Computed values

Ti2Mn2RuIrSi2 in P-4m2 by r2SCAN -> DOS(EF) 0.43 per eV per atom